When ScPdCuGe2 (I-4m2) is calculated with SevenNet-l3i5 (machine-learned potential) (remark: without LO-TO splitting), the highest zone-center phonon frequency is 306 cm-1. We ran rev-vdW-DF2 on orthorhombic Hf2Sc9Zr (Immm, orthorhombic) and found that its calculated band gap is 0.00 eV. When rhombohedral O3SiSr (R3m, rhombohedral) (in the unit cell of SrCO3) is calculated with GAM, the calculated smallest direct gap is 2.947 eV. We ran PET-OMAD-S (machine-learned potential) on tetragonal AlBeSe4Tl (I-4, tetragonal) and found that its volume is 24.2 Å³/atom. When tetragonal RhTi2W (P4/mmm, tetragonal) is calculated with vdW-DF-cx, the volume is 15.0 Å³/atom. When orthorhombic MgS2Te2Zn3 (Amm2, orthorhombic) is calculated with r2SCAN, the volume is 24.8 Å³/atom. When LaYBiSe (Cm) is calculated with PBEsol, the density of states within about 0.4 eV of the Fermi level is 0.446 states/eV per atom and the highest zone-centre vibration of the computed cell is 172.8 cm⁻¹. We ran WC on tetragonal Ga2La3 (I4/mmm, tetragonal) (biaxially strained by +1.5% in the (001) plane) and found that its density of states within about 0.2 eV of the Fermi level is 1.148 states/eV per atom, its energy relative to the unstrained cell is 2.244 meV/atom and its mean in-plane stress, positive in tension is 0.603 GPa. When monoclinic Au4Nb (C2/m, monoclinic) is calculated with SevenNet-l3i5 (machine-learned potential), the bulk modulus is 150 GPa. When rhombohedral Ca2PdRh3 (R-3m, rhombohedral) is calculated with HSE06, the calculated band gap is 0.00 eV. We ran PET-OMAD-S (machine-learned potential) on Mg2Y2LuIn (P-3m1) (+1.5% biaxial strain in the (0001) plane) and found that its energy relative to the unstrained cell is 4.360 meV/atom and its mean in-plane stress, positive in tension is 1.786 GPa. When tetragonal CoGa2Nb (P4/mmm, tetragonal) is calculated with PBEsol (remark: without LO-TO splitting), the highest zone-center phonon frequency is 254 cm-1. We ran PBEsol on trigonal Cr2O (P-3m1, trigonal) (in the unit cell of V2O) and found that its net magnetic moment is 0.59 μB/atom. We ran BEEF-vdW on tetragonal As4Ge2HgMg (I-4, tetragonal) and found that its volume is 26.5 Å³/atom. We ran WC on tetragonal AgCuTi4Zr6 (I4/mmm, tetragonal) and found that its density of states within about 0.4 eV of the Fermi level is 1.188 states/eV per atom. When hexagonal AuSiY (P-62m, hexagonal) is calculated with PET-OMat-S (machine-learned potential), the bulk modulus is 97 GPa.